* underdense amorphous InGaZnO4 of density 4.75 g/cm³, O atom (bonded to 2 In and 2 Zn; 3.33 Å from the defect) at an O vacancy holding one H (charge -1; as H on metal; the missing O was bonded to 2 In and 1 Ga; nearest metals Ga at 1.9 Å, In at 2.0 Å, In at 2.2 Å, Zn at 3.3 Å and Zn at 3.4 Å): DFT (r2SCAN) (remark: not checked against measurements; a learned potential made the glass; the structure isn't a minimum in HSE06; metals trap two of the electrons, and in HSE06 such forms are almost never as stable as charge +1; without the cell's charged background, about 0.2 eV higher per unit of positive charge; with the core hole its sign may differ) initial-state O 1s core-level binding energy shift relative to the O average in the defect-free film -0.55 eV, O 1s binding energy shift in the initial-state approximation, relative to the same atom without the defect -0.29 eV
* amorphous multicomponent oxide with In, Ga and Zn cations in a mole ratio of 4:2:3, O atom (bonded to 2 In and 1 Zn; to 2 In and 2 Zn without the defect; 3.93 Å from the defect) at interstitial H (charge -1; as a hydroxyl; nearest metals Zn at 2.3 Å, Zn at 2.3 Å, Zn at 2.5 Å, In at 2.7 Å and In at 3.1 Å): DFT (r2SCAN) (remark: not checked against measurements; a learned potential made the glass; it may ionize in a larger cell; metals trap two of the electrons, and in HSE06 such forms are almost never as stable as charge +1; without the cell's charged background, about 0.2 eV higher per unit of positive charge; with the core hole its sign may differ) initial-state O 1s core-level binding energy shift relative to the O average in the defect-free film 0.05 eV, O 1s binding energy shift in the initial-state approximation, relative to the same atom without the defect -0.21 eV